Computed values

Formula, Symmetry, System, Functional, Remark, Formation energy from the elements [eV atom⁻¹], expt.
tetragonal Ta₄VMo, No. 123, -, r2SCAN, -, -0.06, -
Ta2SnO6, C2/m, -, OFR2, doubtful: it includes the strain energy of another functional's geometry, -2.49, -
monoclinic Bi₃GaS₃Se₃, No. 6, -, LDA, doubtful: it includes the strain energy of another functional's geometry, -0.40, -
Ca7ZnRu2O12, R32, -, PBEsol, -, -2.38, -
trigonal ScTlGeCl₆, No. 149, -, PBEsol, -, -1.50, -
monoclinic Sb₂TeSe₂, No. 12, -, r²SCAN+D3(BJ), -, -0.24, -
CsKCd2P2, P-3m1, -, r2SCAN, -, -0.46, -
tetragonal B₅N₂P₂As, No. 119, -, PET-OMAD-S (machine-learned potential), -, -0.21, -
MgBrAt, C2/m, "sheet, 1 layer", PBEsol, doubtful: it includes the strain energy of another functional's geometry, -1.32, -
MgTe, P42/mnm, -, SOGGA, -, -0.71, "MgTe (wurtzite, P63mc): formation enthalpy = -209.3 kJ/mol (298 K)"
monoclinic Hf₂ZrNi₂Si₃, No. 12, -, r2SCAN, -, -0.92, -
monoclinic HfNb₃Pt₄Ge₄, No. 6, -, MACE-MPA-0 (machine-learned potential), -, -0.66, -
cubic MgO₂, -, -, r²SCAN+rVV10, doubtful: it includes the strain energy of another functional's geometry, -2.00, "formation enthalpy = -622 kJ/mol, or -2.15 eV/atom (298 K)"
tetragonal AgRa₂ReS₅O, No. 107, -, PBEsol, -, -1.01, -
orthorhombic ordered Sr₁.₅Ca₀.₅RhAgN, No. 69, -, MACE-MPA-0 (machine-learned potential), -, -0.43, -
hexagonal BaHfAs₂, No. 194, -, HSE06, doubtful: it includes the strain energy of another functional's geometry, -1.24, -
rhombohedral Ca₂PtAl₃, No. 166, -, SevenNet-0 (machine-learned potential), -, -0.67, -
Hf2ZrTi7Zn10, I4mm, -, HSE06, doubtful: it includes the strain energy of another functional's geometry, -0.18, -
monoclinic Fe₃CuSb₄Te₄, No. 6, -, PBEsol, not the ground state, 0.25, -
MnPt3O8, R-3m, "sheet, 1 layer", rVV10, not the ground state, -0.82, -
tetragonal Cu₂MoSe₄, No. 121, "two-dimensional structure, 1-layer-thick film", r²SCAN+rVV10, -, -0.30, -
tetragonal NiCu₈, No. 139, -, PET-OMat-S (machine-learned potential), -, 0.00, -
tetragonal CdO, No. 87, -, HSE06, -, -0.96, "CdO (monteponite, Fm-3m): formation enthalpy = -258.2 kJ/mol"
trigonal Rb₂Sb₂Al₂O₇, No. 164, -, r2SCAN, -, -2.39, -
cubic RhCoZnSn, No. 216, -, PBEsol, -, -0.25, -
ZrNbNiP, P21/m, -, r2SCAN, -, -0.93, -
Sc4HfPd5, P4/mmm, -, PET-OMat-S (machine-learned potential), -, -0.84, -
Mg4VN4, P-43m, -, LDA, doubtful: it includes the strain energy of another functional's geometry, -0.59, -
rhombohedral La₂GeI₂, No. 166, "two-dimensional structure, 1-layer-thick film", LDA, doubtful: it includes the strain energy of another functional's geometry, -1.43, -
HfScNbB6, P-6m2, -, HSE06, -, -1.03, -
orthorhombic ScMnSi, No. 62, -, HSE06, -, -0.61, -
tetragonal ordered Mg₂.₅Zn₀.₅Ag₂, No. 123, -, r²SCAN+rVV10, -, -0.17, -